Crystal & Symmetry & Case & Method & Remark & Result \\
\hline
amorphous GaZnO_x (Ga/Zn = 2/1) & - & Zn atom (bonded to 4 O at 1.92 to 1.96 Å), defect-free, melt-quenched sample 7 & LAK on r²SCAN geometries & such values missed their lab check; a learned potential made the glass & C_Q(⁶⁷Zn) 25.2 MHz \\
rutile (TiO$_{2}$) & - & nearest-neighbor F$_{\mathrm{O}}$–F$_{\mathrm{O}}$ pair, charge 0, spin 1, about C2 symmetry, nucleus: Ti with 6 O at 1.87 to 2.03 Å, 2.87 Å from the atom with the most spin, mean of 2 alike & PBEsol on HSE06 geometries & hardly checked against measurements for such a metal; much of the isotropic part may be the PAW potential's error; the orbital term is left out, and may be large & ⁴⁷Ti isotropic hyperfine coupling constant 1.78 MHz \\
BN & #216 & interstitial Cr diffusion, path: the lowest for long-range travel, charge +2 & DFT-r2SCAN & it may have changed its form; not checked against measurements & migration energy at -1% strain under uniaxial stress along [110], most favorable orientation 2.322 eV \\
Pca2_1 HfO$_{2}$ (100) slab in vacuum (6 cation layers) & - & polar axis along c, 1×2 supercell, clean surfaces, 2 Sc substituting for Hf in the second cation layer, 1 O vacancy, both per 51 Å² supercell & r²SCAN+rVV10 & this method missed its lab check; the doped film is only metastable with the dopants in the middle; includes a rearrangement of a face with the dopants in the middle & dopant segregation energy referenced to the mid-film site, negative when segregation is favored -0.154 eV per Sc \\
substrate-free (0001) slab of 6 cation planes cut from hexagonal La$_{2}$O$_{3}$ (space group P-3m1) & - & clean 2×2 slab cell, 1 Lu replacing La per 53 Å² cell, dopants one cation layer below the surface, indices w.r.t. the 3.9 × 3.9 × 6.1 Å cell & one-shot HSE06 on r²SCAN+rVV10 orbitals and geometries & not checked against measurements & solution energy (taking up bixbyite Lu2O3 and giving off hexagonal La2O3) 0.592 eV per Lu \\
pristine Rh(111) & - & surface Rh atom (bonded to 9 Rh, and to O of the adsorbate; 0.1 Å above the adsorbate-free surface's top heavy atom; one of 2 alike) beside the adsorbed product of the step OMe* → H2C=O* + H* (earlier: OMe is adsorbed alone), 1.01 nm⁻² coverage & r²SCAN ΔSCF on r²SCAN+rVV10 geometries & the product may have lower forms & E$_{B}$(Rh 3d5/2) (E$_{F}$ = 0, calibrated to one experimental line) 307.03 eV; Rh 3d5/2 BE shift from the substrate signal -0.19 eV; Rh 3d5/2 XPS shift due to initial-state effects, measured from the substrate's own peak -0.27 eV; final-state term of ΔE$_{B}$(Rh 3d5/2) relative to the substrate peak 0.08 eV \\
a-SiO$_{2}$ at a surface coverage of 4.1 OH/nm² & - & reaction O-H* + O-Ti(OEt)3* → (O)2Ti(OEt)2* + EtOH (later ligand exchange; following O-H* + Ti(OEt)4 → O-Ti(OEt)3* + EtOH; the grafted Ti is bonded to one O of the surface), 1.45 nm² surface cell & r²SCAN+rVV10 & one patch of a glass that a learned potential made; charges from the smooth valence density & net Bader charge of the reacting H at the TS 0.65 e; net Bader charge of the reacting Ti at the TS 2.28 e \\
Ni & #225 & under (111)[$\bar{1}$$\bar{1}$2] shear, all other stress components relaxed & DFT-PBEsol & this method missed its lab check; in PBEsol an instability sets in before the peak & τ$_{ideal}$ (true shear stress, first peak) 18.1 GPa; theoretical strength as a fraction of the shear modulus (τ$_{th}$/μ) 0.216 \\
IrO$_{2}$ & #136 & Be$_{\mathrm{i}}$ & PBEsol on r²SCAN geometries & not checked against measurements & dissolution energy of Be, referenced to bulk Be -1.54 eV \\
amorphous Al$_{2}$O$_{3}$ with 7.2 F/nm² & - & ligand transfer F* + Al(C2H5)3 → C2H5* + AlF(C2H5)2, which hands C2H5 to a top Al atom (originally bonded to 2 O and 2 F), surface unit cell of 1.11 nm² & transition-state theory on rev-vdW-DF2//r²SCAN+rVV10 & r2SCAN+rVV10 missed its lab check on barriers; a higher saddle may lie on the way; one patch of a glass that a learned potential made; the products lie above the transition state; the surface is metastable, as it has a lower form & lg(k/s⁻¹) at 150 °C, reactant already adsorbed 4.8; lg(k/s⁻¹) at 250 °C, reactant already adsorbed 6.2; lg(k/s⁻¹) at 350 °C, reactant already adsorbed 7.2 \\
zincite (ZnO) & - & Fe$_{\mathrm{i}}$, charge state +3, 5 unpaired electrons, free-carrier scattering neglected, defect concentration 1 × 10²⁰ cm⁻³ & HSE06 (partly with r²SCAN force constants) + T-matrix and Boltzmann transport & the same calculation in r2SCAN missed its lab check on dopants that give free carriers; the defect's scattering is probably a little low; leaves out scattering by the defect's spin or reorientation & mean phonon scattering rate at 1.5 THz due solely to defect-induced IFC changes 70 ns⁻¹; mean phonon scattering rate at 2 THz due solely to defect-induced IFC changes 150 ns⁻¹; mean phonon scattering rate at 3 THz due solely to defect-induced IFC changes 120 ns⁻¹; mean phonon scattering rate at 4 THz due solely to defect-induced IFC changes 150 ns⁻¹ \\
H-terminated Ge(111) (one H per surface Ge atom) & - & band of the antisymmetric Si-C stretch of CH3 bonded to Si (mixed with the rock of CH3 bonded to Si; 2 modes per cell) at the reacting site after the step Ge-H* + SiMe3(NMe2) → Ge-SiMe3* + HNMe2, 1.2 nm² supercell & rev-vdW-DF2 & not checked against measurements; the product may have lower forms & IR intensity per cell with the field normal to the surface 0.0 km/mol \\
rutile TiO2 with 2 La for Ti and 1 W for Ti in 16 formula units & - & lowest arrangement found, stress-free, space group P1, the ideal rutile cell's axes a ≤ b & r²SCAN+rVV10 & not checked against measurements; the rutile cell is partly reconstructed; the rutile cell can't hold a distortion that may lower it; the cell is polar, so this may be a frozen ferroelectric's response; undoped rutile TiO2 comes out much too soft; includes local shifts around the defects & P$_{ionic}$ from formal oxidation states 36.1 μC/cm² \\
baddeleyite (ZrO$_{2}$) & - & nearest-neighbor Nb$_{\mathrm{Zr}}$–N$_{\mathrm{O}}$ pair, charge +1, spin 1/2, on the O site with 3 Zr at a mean 2.09 Å, about C1 symmetry, nucleus: O with 3 Zr at 2.06 to 2.15 Å, 2.82 Å from the atom with the most spin & DFT-HSE06 & this charge is never the stable one & smallest-magnitude principal value of the ¹⁷O hyperfine tensor -1.33 MHz; ¹⁷O HFC principal value A$_{ii}$ (second largest in magnitude) -1.51 MHz; oxygen-17 hyperfine interaction tensor eigenvalue farthest from zero -12.6 MHz; core contribution to the ¹⁷O Fermi contact term 2.95 MHz \\
bare β-Ga2O3(010) & - & ordered monolayer of the thiol C10H5F17S (R-SH → RS* + H*, R = 1H,1H,2H,2H-perfluorodecyl, H* on a surface anion), 1.46 molecules per nm², 1 per cell & rev-vdW-DF2 & - & gauche defect count of the molecular tails 0 per cell; avg. no. of bonds to substrate 2 per molecule; mean bonding distance between sulfur in the molecule and gallium in the surface 2.39 Å \\
monoclinic HfO$_{2}$ & #14 & nearest-neighbor Li$_{\mathrm{i}}$–Mg$_{\mathrm{Hf}}$ pair, charge -1, atom: Mg with 6 O at 2.01 to 2.31 Å and 1 Li at 2.30 Å, part of the defect & DFT-r2SCAN & - & ground-state Bader charge of Mg 1.69 e \\
gas-phase protolysis Ti(N(CH3)2)3Cp + HI → Ti(N(CH3)2)3I + CpH & - & - & r²SCAN-D4//ωB97X-D3(BJ) & the same calculation in ωB97M-V missed its lab check on activation energies; a far lower saddle may exist & ΔH‡(298 K) relative to separated reactants on the singlet surface 73.8 kJ/mol \\
bare Ru(10$\bar{1}$0) surface & - & recoil ejection of Ru from the surface, one run with a 11.24 eV kick on the outermost Ru, bonded to the surface by 8 Ru-Ru bonds, 25° from the outward normal at a random open azimuth, 0.92 nm² surface cell at 0 K & r²SCAN molecular dynamics & - & upward displacement of the Ru atom at 128.13 fs 3.53 Å; upward displacement of the Ru atom at 162.59 fs 4.03 Å; upward displacement of the Ru atom at 201.72 fs 4.51 Å \\
elementary step Si$_{2}$H$_{6}$* → SiH$_{3}$SiH$_{2}$* + H* on the Si termination of tetragonal WSi$_{2}$(112) at 18.5 nm⁻² W precoverage & - & 1.24 nm² surface supercell & RPBE//rev-vdW-DF2 & the surface itself rearranges; the layer is metastable; no saddle, as the path falls straight to the products; a reactant or product has no intact minimum; further bonds break past the saddle & maximum energy along the proposed reaction path, relative to the gas-phase reactant -3.50 eV \\
Hf$_{2}$Si$_{2}$O$_{5}$N$_{2}$ glass & - & reaction Si-O + NH3 → Si-NH2 + H-O of one molecule with one Si-O bond, one Si–O site (1.61 Å) chosen for a low transition state, Si attacked and bonded to 3 O and 1 N, O leaving and bonded to 1 Si and 1 Hf at 166° to the bond & r²SCAN on r²SCAN+rVV10 geometries & barely checked against measurements; a learned potential made the glass; other bonds change too; probably about 0.2 eV too low, to judge by coupled cluster on molecules; the search is unsure in glasses with a metal; the highest of 2 saddles; includes the molecule's move from another atom, where it may react more easily; the attacked bond doesn't fully break; a higher saddle may lie on the way & energy barrier relative to the most stable pre-reaction complex at the bond 1.25 eV \\
wurtzite AlN & P63mc & Ga on Al's site next to Ti on Al's site, charge +1, atom: N with 2 Al at 1.91 Å, 1 Ti at 1.92 Å and 1 Ga at 1.99 Å, 1.9 Å from the defect & r²SCAN ΔSCF & such values missed their lab check & N 1s core-level binding energy shift from the defect-free crystal 0.84 eV; initial-state N 1s binding-energy shift with respect to the pristine crystal 1.27 eV; final-state contribution to the N 1s core-level shift relative to the perfect crystal -0.43 eV \\
Co(CH3NC(CH3)NCH2)(Me-amd) adsorbed on Co/Si-terminated CoSi2(110) & - & Me-amd: N,N'-dimethylacetamidinate & optB88-vdW//rev-vdW-DF2 & the same calculation in rev-vdW-DF2 missed its lab check & E$_{form}$ using solid Co and CH$_{4}$, NH$_{3}$ and H$_{2}$ gases as references 6.84 eV \\
the reaction MoOCl4* → MoCl4* + O* on Mo(321) precovered with 5.4 Al per nm² & - & 1.11 nm² cell & rev-vdW-DF2 & this method missed its lab check on clean surfaces' barriers; an adsorbed state may be short-lived; it may split as it lands & activation energy (E$_{a}$) relative to the adsorbed reactant state 0.44 eV \\
amorphous InGaO_x (In/Ga = 3/1) & - & O atom (neighbours Ga at 1.91 Å (which has 4 O), Ga at 2.06 Å (5 O), In at 2.24 Å (6 O), In at 2.30 Å (5 O); 2.44 Å from the defect) at an O vacancy (charge 0; the missing O was bonded to 2 In and 1 Ga; nearest metals In at 1.9 Å, In at 2.1 Å, Ga at 2.1 Å, In at 3.4 Å and In at 3.5 Å), smeared by 1 eV, energy axis anchored to the peak position measured for ZnO & LAK with a full core hole on r²SCAN geometries & not checked against measurements; a learned potential made the glass; it may ionize in a larger cell & O K-edge absorption intensity at the top of peak 1 of 5 (as a cross section) 0.72 Mb; O K-edge absorption cross section at the 2nd of 5 peaks 0.83 Mb; peak absorption cross section σ$_{peak}$ at the oxygen K edge (3rd peak out of 5) 0.86 Mb; σ$_{peak}$ (O K-edge, peak 4 of 5) 0.40 Mb; σ$_{peak}$ (O K-edge, peak 5 of 5) 0.37 Mb \\
otherwise clean GaN(10-10) & - & reaction NH3(g) + C2H5* → NH2* + C2H6(g) (exchange with a surface group; the molecule's H atom bonds to the surface group's C atom, and the rest of the molecule stays on the surface) at a surface Ga atom, a neighbouring N bears H, 1.32 nm² cell & r²SCAN+rVV10 & not checked against measurements; includes a rearrangement after desorption & energy required to desorb the gaseous product -0.15 eV \\
pristine Cu(110) & - & O atom (in ClMoO2; bonded to Mo, and to Cu of the surface) of the adsorbed product of the step MoO2Cl2 → MoO2Cl* + Cl*, 0.93 nm⁻² coverage & r²SCAN+rVV10 & not fully relaxed in its magnetic state; the product may have lower forms & bonded O–Mo distance 1.74 Å; O–Cu bond length to the surface 2.02 Å; height h above the top non-H atom of the adsorbate-free slab 1.9 Å \\
bixbyite In$_{2}$O$_{3}$ & - & Sc$_{\mathrm{In}}$, C2 site of the In sublattice, net charge +2, 1x10^20 defects per cm^3, ignoring scattering by free electrons and holes & HSE06 (partly with r²SCAN force constants) + T-matrix and Boltzmann transport & the same calculation in r2SCAN missed its lab check on dopants that give free carriers; the defect's scattering is probably a little low & LTC at room temperature with the defect modelled solely by changes in interatomic force constants 11.4 W m-1 K-1 \\
tetragonal (P42/nmc) ZrO2 with Sn on 6.25% of the cation sites & - & clamped to the polar phase's (111) plane at 0% biaxial strain, in its own lowest orientation, one quasi-random Zr30Sn2O64 cell & DFT-PBEsol & not checked against measurements & mean high-frequency relative permittivity 5.55 \\
rutile-phase TiO$_{2}$ containing 3 P and 1 Li in place of Ti atoms per 16 formula units & - & lowest-energy configuration in the search, zero-stress geometry, symmetry P1, a ≤ b along the parent rutile axes & r²SCAN+rVV10 & not checked against measurements; the rutile cell can't hold a distortion that may lower it; the cell is polar, so this may be a frozen ferroelectric's response; undoped rutile TiO2 comes out much too soft; includes local shifts around the defects & P$_{ionic}$ from formal oxidation states 39.0 μC/cm² \\
substitutional As on the Mo site in freestanding 2H-MoS$_{2}$ monolayer & - & - & DFT-HSE06 & - & upper end of the range of stable charges 1 e; smallest stable q (signed) -1 e \\
Si(100)-(2×1) with the dangling bond of every dimer atom saturated by one H & - & C atom (in C5H7CuO2; bonded to H and 2 C) of the adsorbed product of the step Si-H* + Cu(acac)2 → Si-Cu(acac)* + Hacac, 0.85 nm⁻² coverage & r²SCAN on r²SCAN+rVV10 geometries & the product may have lower forms & ground-state Bader charge of C -0.04 e; Bader charge on C in the core-hole state, including the charge of the hole -1.29 e; Bader electrons gained by the adsorbate upon core-hole creation (overestimates the charge transfer) 0.24 \\
Mo$_{2}$C & #60 & vacancy-mediated migration of In, Mo-site substitution plus Mo vacancy, a < c < b cell convention & PBEsol on r²SCAN geometries & not checked against measurements; activation energies built on it missed their lab check & 3D migration barrier 3.26 eV; peak energy of the highest impurity–vacancy exchange step, measured from the most strongly bound impurity–vacancy pair 0.99 eV \\